Calculated properties

formula; symmetry; method; result
orthorhombic Ba5GeBi2; Pnma; r2SCAN+rVV10; formation enthalpy -1.02 eV atom⁻¹
CuHgH2F6; P21/c; r2SCAN+U; magnitude of m_s(Cu) with SOC 0.80 Bohr magnetons
LiAg2SbCl6; R3; HSE06; "calculated smallest direct band-gap energy E_g,dir 4.18 eV; calculated SOC-corrected band gap 3.79 eV; calculated E_g^dir (with SOC) 3.96 eV"
C11H12N2OS; P-1; r2SCAN+rVV10; V/N 9.1 Å³ per atom
Ba3SrPa2N6; C2/m; r2SCAN + spin-orbit coupling; "energy separation of the spin-split valence bands 0.00 meV; VB spin-splitting coefficient α 0.00 eV Å; conduction-electron spin splitting 0.00 meV; spin-splitting strength α in the conduction band 0.00 eV Å"
rhombohedral Au2PtPd2; R-3m; r2SCAN; bulk modulus K 183 GPa
orthorhombic SnAu2Ca2; Immm; r2SCAN; "intraband plasma frequency 3.94 eV; r.m.s. Fermi speed 7.37 ×10⁵ m/s; ρ_0 × λ 25.4 ×10⁻¹⁶ Ω m²; minimum plasma frequency 2.09 eV; highest plasma frequency ω_p in any direction 4.96 eV; resistivity × MFP along the best axis 18.0 ×10⁻¹⁶ Ω m²"
triclinic Ag3I2Br2; P-1; r2SCAN+rVV10; V/N 27.7 Å³ per atom